| Crystal | Symmetry | System | Theory | Remark | Surface energy γ [J m-2] |
|---|---|---|---|---|---|
| Ti2Pt3Zn2 | R-3m | (0001) face, film thickness 6.6 Å | LDA | doubtful: it includes the strain energy of another functional's geometry | 1.2 |
| Au2Al | Pnma | (0 0 1) face, film thickness 13.3 Å | r2SCAN+SOC | doubtful: it includes the strain energy of another functional's geometry | 1.2 |
| SrMg2As2 | P-3m1 | (11-20) face, film thickness 13.2 Å | r2SCAN | - | 0.9 |
| ZrFeNiSi2 | I-4m2 | (1 0 0) face, film thickness 7.4 Å | MACE-MPA-0 (machine-learned potential) | - | 2.1 |
| Pb5CdS6 | P-3m1 | (10-10) face, film thickness 10.7 Å | PBEsol | - | 0.5 |
| Yb5Si3 | P63/mcm | (10-11) face, film thickness 7.1 Å | PBEsol | doubtful: the cells may differ in a second way, such as a distortion that only some of them made, so their differences needn't come from the stated change | 1.1 |
| Au5Ag4Al | P4/mmm | (1 1 0) face, film thickness 4.2 Å | EAM (force field) | - | 1.0 |
| cadmium(II) sulfide (CdS) | R3m | (11-20) face, film thickness 4.1 Å | LDA | doubtful: it includes the strain energy of another functional's geometry | 0.4 |
| BaHg2 | Imma | (1 1 0) face, film thickness 6.5 Å | r2SCAN | - | 0.6 |
| HgTl4S2 | P-1 | (1 0 0) face, film thickness 11.6 Å | PBEsol | - | 0.2 |
| FePdSb4 | P21/c | (0 0 1) face, film thickness 12.8 Å | LDA | doubtful: it includes the strain energy of another functional's geometry | 0.6 |
| TiNi4 | I4/m | (1 1 0) face, film thickness 15.9 Å | MACE-MPA-0 (machine-learned potential) | - | 2.4 |